First-principles data

TASK on r2SCAN+rVV10 geometries gives an orthorhombic (Pca2_1) Hf$_{0.5}$Zr$_{0.5}$O$_{2}$(001) ferroelectric capacitor with W(110) electrodes at zero bias (8 cation planes thick, ordered alloy, bcc W strained to fit the film, abrupt single-domain model, polarization counted from cubic fluorite, with Mo in place of all the outermost cations and 1 O added for each outermost cation at its top interface, polarized toward the top interface) (remark: not checked against measurements) a top-interface CBO shift from the stoichiometric-interface value of 0.27 eV.
HSE06 predicts that Li on Ga's site next to Sn on Ga's site in β-Ga2O3 (C2/m) (charge +1, spin 1, on the Ga site with 4 O at a mean 1.84 Å and the Ga site with 6 O at a mean 2.00 Å, about Cs symmetry) has a summed spin population Σρ(Ga) of -0.04 electrons, a summed spin population Σρ(Li) of -0.01 electrons, a summed spin population Σρ(O) of 2.05 electrons and a summed spin population Σρ(Sn) of 0.00 electrons.